Calculated properties

Q: What does hybrid DFT (HSE06) give for In2CaF4 in I4/mmm?
A: The onset of strong absorption (10 per μm) is 2.797 eV, the reflectance at 589 nm is 21.06 %, the refractive index at 589 nm is 2.696, the extinction coefficient at 589 nm is 0.000, the refractive index at 193 nm is 1.084 and the extinction coefficient at 193 nm is 0.962.

Task: estimate the DFT (PBEsol) result for Rh6FeCuGa8 in I4/mmm.
Answer: density 10.16 g/cm³, mean distance to the nearest neighbour 2.560 Å, lattice constant a 4.188 Å, lattice constant c 24.12 Å and mean distance from the Fe site to its 8 nearest neighbours 2.540 Å